Computed values

Calculations on the etch step (*Si)2(*SiH)CH + H2O2(g) → (*Si)2CH(OH) + *SiH(OH) (H2O2 breaking the C-Si dimer bond; C in place of the reacting Si atom) on Si(100)-(2×1), with one H on each dimer atom (1.18 nm² cell) with RPBE//r2SCAN+rVV10 (remark: not checked against measurements) yield a ΔE from the separated reactants to the product of -3.22 eV.

Calculations on an O atom (bonded to 2 In, 1 Ga and 1 Zn; 3.82 Å from the defect) at an O vacancy holding one H (charge +1; as H on metal; the missing O was bonded to 1 In and 2 Ga; nearest metals Ga at 1.8 Å, In at 2.2 Å, Ga at 2.9 Å, Ga at 3.4 Å and Ga at 3.6 Å) in amorphous phase of In-Ga-Zn-O with 2:3:1 cation stoichiometry with HSE06 on r2SCAN geometries (remark: such values missed their lab check; a learned potential made the glass; includes a lasting rearrangement of the glass) yield a NQCC C_Q for ¹⁷O of 1.80 MHz.

With HSE, we obtain for a vacancy of O in monoclinic HfO2 (P21/c) (charge -1, spin 1/2, on the O site with 4 Hf at a mean 2.20 Å, about C1 symmetry, nucleus: Hf with 6 O at 2.08 to 2.26 Å, with the most spin) a spin-up minus spin-down electron count in the atom's Voronoi cell of 0.248 electrons, a s-orbital spin population in the atom's PAW sphere of 0.001 electrons, a PAW-sphere p spin population of the atom of 0.003 electrons and a N_d↑ − N_d↓ in the atom's PAW sphere of 0.179 electrons.

Calculations on loss of a C atom from CCCCC* to the Mo(110) surface, leaving CCCC* + C* with rev-vdW-DF2 (remark: this method missed its lab check) yield an E_TS − E_IS, with the adsorbed reactant as initial state of 0.83 eV.